Simulation summary

the gas-phase reaction SiH2(CH3)2 → SiH(CH3)2 + H by r2SCAN-D4//PBE0-D3(BJ) (remark: not checked against measurements) -> reaction enthalpy at 298 K 372.7 kJ/mol
the gas-phase ligand exchange TaF5 + SiH(CH3)3 → TaHF4 + SiF(CH3)3 by ωB97M-V//ωB97X-D3(BJ) (remark: not checked against measurements) -> reaction enthalpy at 298 K 14.2 kJ/mol, Gibbs energy of reaction at 100 °C and 1 bar 9.9 kJ/mol, Gibbs energy of reaction at 200 °C and 1 bar 8.7 kJ/mol, Gibbs energy of reaction at 300 °C and 1 bar 7.4 kJ/mol, Gibbs energy of reaction at 400 °C and 1 bar 6.1 kJ/mol
Al(CH3)2Cl + SiH4 → Al(SiH3)(CH3)Cl + CH4 (silylation, gas phase) by ωB97M-V//ωB97X-D3(BJ) (remark: not checked against measurements) -> reaction enthalpy at 298 K 7.6 kJ/mol, Gibbs energy of reaction at 100 °C and 1 bar 5.5 kJ/mol, Gibbs energy of reaction at 200 °C and 1 bar 5.1 kJ/mol, Gibbs energy of reaction at 300 °C and 1 bar 4.7 kJ/mol, Gibbs energy of reaction at 400 °C and 1 bar 4.4 kJ/mol
gas-phase reaction Al(CH3CH(CH2)CH3)2(Me-amd) → Al(CH3CH(CH2)CH3)(Me-amd)(CH2) + CH3CHCH3, Me-amd: N,N'-dimethylacetamidinate by RPBE//PBE0-D3(BJ) (remark: not checked against measurements) -> reaction enthalpy at 298 K 271.3 kJ/mol
homogeneous gas reaction in which In(CH3)3 and SiCl4 swap ligands to yield In(CH3)2Cl and SiCl3CH3 by PBE0-D3(BJ)//ωB97X-D3(BJ) (remark: not checked against measurements) -> reaction enthalpy at 298 K -96.5 kJ/mol
homogeneous gas reaction in which SiH2Cl2 and Zn(C2H5)2 swap ligands to yield SiH2ClCH2CH3 and Zn(C2H5)Cl by ωB97M-V//ωB97X-D3(BJ) (remark: not checked against measurements) -> reaction enthalpy at 298 K -83.2 kJ/mol, Gibbs energy of reaction at 100 °C and 1 bar -84.1 kJ/mol, Gibbs energy of reaction at 200 °C and 1 bar -84.6 kJ/mol, Gibbs energy of reaction at 300 °C and 1 bar -85.0 kJ/mol, Gibbs energy of reaction at 400 °C and 1 bar -85.4 kJ/mol
the gas-phase reaction HiPr-amd → CH3CH(CH3)NHC(CH3)NCHCH3 + CH3, HiPr-amd: N,N'-diisopropylacetamidine by rev-vdW-DF2//PBE0-D3(BJ) (remark: not checked against measurements) -> reaction enthalpy at 298 K 294.5 kJ/mol
the gas-phase reaction Al(C2H5)2F → Al(C2H5)F + C2H5 by r2SCAN-D4//PBE0-D3(BJ) (remark: not checked against measurements) -> reaction enthalpy at 298 K 290.8 kJ/mol
gas-phase reaction SiMe3(NEt2) + HF → SiMe2F(NEt2) + CH4 by PBE0-D3(BJ) -> reaction enthalpy at 298 K -154.0 kJ/mol, reaction entropy at 298 K and 1 bar -3 J/(mol K)
gas-phase reaction SbH2(OtBu) → SbH + tBuOH by r2SCAN-D4//PBE0-D3(BJ) (remark: not checked against measurements) -> reaction enthalpy at 298 K 87.2 kJ/mol
gas-phase reaction Al(CH2CHCH2)(CH3)2 → Al(CH3)2 + CH2CHCH2 by r2SCAN+rVV10//PBE0-D3(BJ) (remark: not checked against measurements) -> reaction enthalpy at 298 K 267.4 kJ/mol
homogeneous gas reaction in which MoF6 and Al(CH3)3 swap ligands to yield Mo(CH3)F5 and Al(CH3)2F by PW6B95-D3(BJ)//ωB97X-D3(BJ) (remark: not checked against measurements) -> reaction enthalpy at 298 K -82.7 kJ/mol
gas-phase reaction WCl5 + SiH(OSiH3)3 → WHCl4 + SiCl(OSiH3)3, second reactant: a molecular model of a hydride; surface modeled: silica by PW6B95-D3(BJ)//ωB97X-D3(BJ) (remark: not checked against measurements; strong spin-orbit coupling is left out) -> reaction enthalpy at 298 K -13.0 kJ/mol
gas-phase reaction AlEt3 + HF → AlEt2F + C2H6 by PBE0-D3(BJ) -> reaction enthalpy at 298 K -195.6 kJ/mol, reaction entropy at 298 K and 1 bar 15 J/(mol K)
gas-phase reaction SiH(NMe2)3 + NH3 → SiH(NH2)(NMe2)2 + HNMe2 by ωB97M-V//PBE0-D3(BJ) (remark: not checked against measurements) -> reaction enthalpy at 298 K 5.6 kJ/mol, Gibbs energy of reaction at 298 K and 1 bar -2 kJ/mol, Gibbs energy of reaction at 500 K and 1 bar -7 kJ/mol, Gibbs energy of reaction at 700 K and 1 bar -13 kJ/mol
the gas-phase reaction Al(CH3CH(CH3)O)Cl2 → Al(CH3CH(CH2)O)Cl + HCl by PBE0-D3(BJ) (remark: not checked against measurements) -> reaction enthalpy at 298 K 242.4 kJ/mol, reaction entropy at 298 K and 1 bar 136 J/(mol K)